First-principles data

| compound | space group | system | functional | result |
|---|---|---|---|---|
| In4Rh5Mn | #123 | - | r2SCAN | density of states within about 0.2 eV of the Fermi energy 0.315 states/eV per atom; spin polarization near the Fermi level 8.90 %; maximum local spin moment 4.117 Bohr magnetons |
| Cr5Mo4(110) | #139 | 12.6 Å thick layer | MS1 | density of states within about 0.2 eV of the Fermi energy 0.823 states/eV per atom |
| AlCuGe(110) | #216 | 10.1 Å thick layer | TM | density of states within about 0.2 eV of the Fermi energy 0.361 states/eV per atom |
| ruthenium diboride (RuB2) | - | (110) film, thickness ≈ 7 Å | LDA | density of states within about 0.2 eV of the Fermi energy 0.345 states/eV per atom |
| GaAgAu2Sc4(11-20) | #166 | 9.5 Å thick layer | r2SCAN | density of states within about 0.2 eV of the Fermi energy 0.753 states/eV per atom |
| PdRhAs(100) | #129 | 7.7 Å thick layer | r2SCAN | density of states within about 0.2 eV of the Fermi energy 0.480 states/eV per atom |
| CuYP(11-20) | #187 | 5.8 Å thick layer | HSE06 | density of states within about 0.2 eV of the Fermi energy 0.366 states/eV per atom |
| SnPd8Pt2(001) | #12 | 11.9 Å thick layer | r²SCAN+rVV10 | density of states within about 0.2 eV of the Fermi energy 1.299 states/eV per atom |